Calculations on Cd2Mg5S4Se3 (#160) with mBJ yield a mean electron mass of 0.39 electron masses.

With DFT (PBEsol), we obtain for ZnAl2HfN4 (#121) a mean electron mass of 0.50 electron masses.

Calculations on C2Cl2FNS (#19) ((001) in-plane biaxial strain of +2.4%) with rVV10 yield a mean electron mass of 2.73 electron masses.

Calculations on NiPS3 (#12) (ε_[100] = +2%, uniaxial) with DFT-LDA (remark: doubtful: the gap is so narrow that the bands may be inverted) yield a mean electron mass of 1.22 electron masses.